Boltzmann equation in r2SCAN run on tetragonal GaAgS₂ finished: off-diagonal share of κ_lat at 300 K with the r2SCAN meta-GGA = 11.75 %, r2SCAN Boltzmann-transport lattice thermal conductivity anisotropy (highest/lowest direction) at 300 K = 1.14, 300 K lattice thermal conductivity (LTC) in the lowest-κ direction from r2SCAN Boltzmann transport calculations = 0.94 W/m-K, r2SCAN average phonon linewidth-to-frequency ratio at 300 K = 3.6 %, average lattice thermal conductivity at 300 K from the Boltzmann transport equation with r2SCAN = 1.03 W/m-K; vs measured: thermal conductivity 1.4 W/(m K) (chalcopyrite)
DFT-r2SCAN run on CsPN₂ (C2/c, no. 15) finished: total magnetic moment per atom = 0.0 μ_B/atom
DFT-HSE06 run on Na4Ca2MgSi2N6 (C2/m) finished: theoretical min. direct gap = 3.56 eV
r2SCAN+U run on ilmenite-type MnNiO₃ (R3̄, no. 148), temperature: 300 finished: 4-phonon to total scattering rate ratio τ_4ph⁻¹/τ_tot⁻¹ for heat-carrying modes (phonon BTE, r2SCAN+U, 300 K) = 3.2 %, phonon mean free path at 50% cumulative lattice thermal conductivity at 300 K (BTE, r2SCAN+U) = 97.6 nm
r2SCAN with the coupling to phonons run on Sc₃S₄ (Cmmm, no. 65) finished: Sommerfeld coefficient γ (r2SCAN, SOC-corrected where applicable) = 5.25 mJ/(mol K²)
r2SCAN+rVV10 run on Th₃N₄ (R3̄m, no. 166) finished: highest principal lattice thermal conductivity (LTC) at 300 K from an r2SCAN phonon BTE calculation = 6.92 W/m-K
DFT-r2SCAN run on Al₃Pt₄Pr₂(021) (Cmce, no. 64) finished: surface energy = 1.4 J m⁻²
fully quasi-harmonic phonons in HSE06 (with r2SCAN's k-mesh correction) run on SnInCuSe₄ (I4̄, no. 82) finished: average linear thermal expansion coefficient at 300 K (HSE06, full QHA) = 12.0 10⁻⁶/K
DFT-r2SCAN run on CaGeO₃ perovskite(110) (Pnma, no. 62) finished: surface energy = 1.2 J m⁻²
DFT-r2SCAN run on Al₄RaO₇ (Pnma, no. 62) finished: compression modulus = 58 GPa
r2SCAN+U run on Cu₃CaO₄ (Pm3̄n, no. 223) finished: percentage of the positive CTE contribution offset by negative-Grüneisen modes at 300 K (r2SCAN+U) = 0.00 %, r2SCAN+U full-QHA orientation-averaged linear expansion coefficient α_L(300 K) = 8.9 10⁻⁶/K, adiabatic-to-isothermal elastic relaxation strength at 300 K calculated with r2SCAN+U = 10.38 parts per thousand
DFT-r2SCAN run on Co₄Ca₃Si₄ (I4̄3m, no. 217) finished: total magnetic moment per atom = 0.0 μ_B/atom